DFT results

[B3LYP-D3(BJ) saddle energies with OrbMol vibrations in transition-state theory] SiH2(N1CCCC1)2 (100 °C): log10 of the selectivity toward oxide = 9.37
[PBE] Br–Si–Si–NH2 dimers at −1% strain: energy cost of strain and steric crowding = -0.02 eV per dimer, ionization potential = 4.68 eV
[r2SCAN+U] NaNi2MnO6 in #146: E_form = -1.24 eV/atom
[r2SCAN] La2ZnPtO6 in #148: net magnetic moment μ = 0.00 μ_B/atom
[PBE] fluorite-type LaH2(331) in #225: surface energy γ = 0.79 J/m^2
[PET-MAD, on a structure that it relaxed and DFT didn't] TbCoC2(100) in #38: ΔE_ads of C* (MLFF energy, MLFF-optimised geometry) = 2.05 eV, E_ads(CH3) from MLIP relaxation = -0.67 eV, adsorption energy difference E_ads(C) − E_ads(CH3) from MLIP relaxations = 2.72 eV
[r2SCAN+rVV10] Zr2MoTc in #225: E_form = -0.12 eV/atom
[r2SCAN] beta-MgMoO4 in #12: energy gain on self-trapping of an excess electron = 0.89 eV, electron polaron level depth (E_CBM − ε_pol) = 2.02 eV, Mo-centered electron polaron level depth = 2.02 eV
[HSE06] La2Hf2O7 pyrochlore: theoretical electronic band gap = 5.98 eV; vs expt.: La2Hf2O7 (Fd-3m): band gap = 5.6 eV (film, photoconductivity)
[band alignment (HSE06, as a correction to r2SCAN+rVV10)] GaCl(001) in #12: lower of the electron and hole barrier heights from silicon calculated with HSE06 = -0.41 eV, HSE06 conduction band offset at the most stable surface relative to Si = 0.54 eV, energy barrier for hole transfer from silicon at the most stable face with the HSE06 hybrid functional = -0.41 eV
[r2SCAN] Y5Pd2Sb in #140: mean atomic volume = 25.7 Å3/atom
[r2SCAN] Si: silicon with 1 B added and 3 Si removed, structure 01b5e6: energy change from the start = -2.44 eV
[r2SCAN] HfO2: monoclinic HfO2 with 1 N, 1 Si and 1 H added, and 1 O removed, in charge state +2, structure adc380: energy change from the start = -0.30 eV
[VASP (PBE, initial state)] surface of H3CO–Si(O)–Si–CH3 dimers at a strain of +1%: Si 2p binding energy shift of the right atom = -0.12 eV
[rev-vdW-DF2] 1T-TiTe2 in #164: E_form = -0.71 eV/atom; vs expt.: formation enthalpy = -50.9 kcal/mol
[PBE] ThSn in #225: E_form = -0.49 eV/atom